Simulation summary

Crystal & Symmetry & System & Theory & Result & expt. \\
\hline
BaPdGe$_{2}$ & R$\bar{3}$m & - & GGA-PBEsol & V/N 23.1 Å³ per atom & - \\
SrCu$_{2}$O$_{2}$ & I4$_{1}$/amd & +1% (001) biaxial strain & HSE & theoretical energy band gap 3.28 eV & unstrained SrCu2O2 (tetragonal, I41/amd): optical gap 3.3 eV (direct, approximate) \\
Ti$_{4}$CdC$_{2}$P & P$\bar{6}$m2 & - & OFR2 & near-Fermi-level density of states (DOS, window half-width ≈ 0.2 eV) 0.589 states/eV per atom & - \\
Ba2SnGeO6 & P21 & - & GGA-PBEsol & a 4.245 Å; unit cell dimension b 13.62 Å; lattice constant c 6.031 Å; ρ 5.354 g cm⁻³; mean nearest-neighbour (NN) spacing 1.999 Å; interaxial angle β in the conventional cell 90.26 ° & - \\